Calculated properties

hexagonal SiC in P6_3mc, #186, N interstitial at the Si-core 90° basal Shockley partial dislocation, 4H polytype, Burgers vector 1/3⟨1-100⟩, line along ⟨11-20⟩, glide plane (0001), core structure: glide set, with the double-period reconstruction, one defect per 12.3 Å of line by r²SCAN → distance from N to its nearest atom (in the bulk, charge 0) 1.38 Å, Löwdin charge of N (in the bulk, charge 0) -0.73 e, Hirshfeld moment of N (in the bulk, charge 0) 0.10 μB, relaxation volume (in the bulk, charge 0) 11.5 Å³